Simulation summary

According to r²SCAN, Ca2LaAu2 (No. 127) has a states at Fermi level with spin-orbit coupling of 0.78 per eV per atom. At the r²SCAN level, BaAu4Sn4 (No. 12) shows a states at Fermi level with spin-orbit coupling of 0.45 per eV per atom. At the r²SCAN level, MnPd2Te2 (No. 72) shows a states at Fermi level with spin-orbit coupling of 0.38 per eV per atom. According to r²SCAN, Mg2Ga9Sn (No. 123) has a states at Fermi level with spin-orbit coupling of 0.35 per eV per atom. According to r²SCAN+rVV10, Tl3NpSn2Te6 (C2/m) has a states at Fermi level with spin-orbit coupling of 0.57 per eV per atom. According to r²SCAN, Hf2V3Pt (No. 166) has a states at Fermi level with spin-orbit coupling of 0.82 per eV per atom and a cohesive energy with spin-orbit coupling of 5.67 eV/atom. According to r²SCAN+rVV10, La5Sb4P (No. 139) has a states at Fermi level with spin-orbit coupling of 0.09 per eV per atom. According to r²SCAN, Ta3VMo8 (Immm) has a states at Fermi level with spin-orbit coupling of 0.43 per eV per atom. At the r²SCAN+rVV10 level, Y6MgTe8 (No. 225) shows a states at Fermi level with spin-orbit coupling of 0.28 per eV per atom. According to r²SCAN, MgZn2-type UNi2 has a states at Fermi level with spin-orbit coupling of 1.10 per eV per atom. According to r²SCAN, PtAgAu2Sn6 (No. 14) has a states at Fermi level with spin-orbit coupling of 0.37 per eV per atom. According to r²SCAN, ScPdPtAu (I-4m2) has a states at Fermi level with spin-orbit coupling of 0.32 per eV per atom. At the r²SCAN level, Ca3Mg7Pt4 (C2/m) shows a states at Fermi level with spin-orbit coupling of 0.40 per eV per atom and a cohesive energy with spin-orbit coupling of 3.46 eV/atom. At the r²SCAN level, Mg8IrAu2 (No. 12) shows a states at Fermi level with spin-orbit coupling of 0.35 per eV per atom. At the r²SCAN level, Y5Cu2Bi (No. 140) shows a states at Fermi level with spin-orbit coupling of 0.95 per eV per atom. At the r²SCAN+rVV10 level, Tl2MgUTe4 (No. 10) shows a states at Fermi level with spin-orbit coupling of 0.30 per eV per atom.